A freestanding sheet of Nb3VTe8 was studied in r2SCAN+rVV10 (remark: not the ground state; doubtful), where its work function equals 4.8 eV. A (010)-oriented surface of Co2Hf3Ge4 (#12) (t_film = 7.9 Å) was studied in HSEsol (remark: doubtful), where its work function equals 4.4 eV. A (100)-oriented surface of YbNi2Ge2 (#139) (t_film = 4.0 Å) was studied in HSE06, where its work function equals 4.1 eV. A (0001)-oriented surface of Ta2WCo9 (#164) (t_film = 6.2 Å) was studied in PBEsol, where its work function equals 5.0 eV. A (111)-oriented surface of ZrCd3 (#221) (t_film = 10.0 Å) was studied in HSE06, where its work function equals 3.9 eV. The (100) surface of CaRuRhAs2 (I-4m2) (8.2 Å film) was studied in LDA, where its work function equals 4.5 eV. Within HSE06, the (101) surface of La2SbO2 (I4/mmm) (3.8 Å film) (remark: doubtful: the cells may differ in a second way, such as a distortion that only some of them made, so their differences needn't come from the stated change) is found to have a work function of 3.4 eV. The (0001) surface of Au2Sb (P63/mmc) (8.6 Å film) was studied in TM, where its work function equals 4.7 eV. Within r2SCAN, the (0001) surface of Nb2W4Mo3 (P-3m1) (8.2 Å film) is found to have a work function of 4.1 eV. Within LDA, a (101)-oriented surface of Ti4PtZn (#123) (t_film = 8.9 Å) is found to have a work function of 3.5 eV. A (001)-oriented surface of Ta3Al (#63) (t_film = 9.3 Å) was studied in v2-sregTM, where its work function equals 4.9 eV. Within HSE06, the (110) surface of Ru2Co2CuAl5 (P4/mmm) (6.3 Å film) is found to have a work function of 4.8 eV. Within r2SCAN+D3(BJ), the (100) surface of Pd8InAl2 (C2/m) (6.4 Å film) is found to have a work function of 4.6 eV. Within r2SCAN, a (100)-oriented surface of Pt4CuGa (#12) (t_film = 5.5 Å) is found to have a work function of 5.6 eV. A (110)-oriented surface of ZrPd2Ag (#123) (t_film = 4.8 Å) was studied in v2-sregTM (remark: doubtful), where its work function equals 4.3 eV. Within r2SCAN+SOC, a (100)-oriented surface of RhNi (#141) (t_film = 3.6 Å) (remark: doubtful) is found to have a work function of 4.8 eV. A (10-10)-oriented surface of Sc4Au3Ge (#166) (t_film = 4.1 Å) was studied in r2SCAN, where its work function equals 3.4 eV. Within BEEF-vdW, a (0001)-oriented surface of rhombohedral europium oxyfluoride (t_film = 12.8 Å) is found to have a work function of 5.8 eV. Within HSE12s, a (100)-oriented surface of V7Sn (#139) (t_film = 10.6 Å) is found to have a work function of 4.5 eV. Within r2SCAN, the (100) surface of Nb2CN (Imm2) (8.9 Å film) is found to have a work function of 4.0 eV. A (001)-oriented surface of PdAu2Cu2Zn2 (#12) (t_film = 12.5 Å) was studied in PBEsol, where its work function equals 4.7 eV. A (100)-oriented surface of Pu2Ni2In (#127) (t_film = 10.6 Å) was studied in r2SCAN (remark: not the ground state), where its work function equals 3.0 eV. A (110)-oriented surface of Nb4Mo (#87) (t_film = 5.1 Å) was studied in HSE06, where its work function equals 3.9 eV. A (110) film of Ir2Co2NiAl5 (about 8 Å thick ({101} on the underlying tetragonal axes)) was studied in LDA, where its work function equals 4.4 eV.